DFT results

Formula	Symmetry	System	Functional	Remark	Isotropic ¹¹⁹Sn hyperfine coupling a [MHz]	Axial ¹¹⁹Sn hyperfine coupling b (A∥ = a + 2b) [MHz]
rutile SnO2	P4_2/mnm, tetragonal	(Al_Sn–Al_Sn) defect complex, charge 0, spin 1, about C1 symmetry, nucleus: Sn with 6 O at 2.05 to 2.21 Å, 2.21 Å from the atom with the most spin	r2SCAN on HSE06 geometries	the isotropic part lacks core polarization	91.1	3.74